Computed values

* monoclinic HfO2, Cr_Hf center, net spin 2 μB at charge +2 and 1 μB at charge +1: DD-r2SCAN (remark: the same atoms are lower as another defect) mass-weighted lattice relaxation ΔQ between the +2 and +1 charge states 3.75 amu^½ Å, maximum ionic displacement between the +2 and +1 charge states 0.26 angstrom
* monoclinic ZrO2, Ca_Zr center, net spin 1 μB at charge -1 and 0 μB at charge -2: r2SCAN (remark: one charge is never the lowest (negative U)) mass-weighted lattice relaxation ΔQ between the -1 and -2 charge states 1.92 amu^½ Å, maximum ionic displacement between the -1 and -2 charge states 0.14 angstrom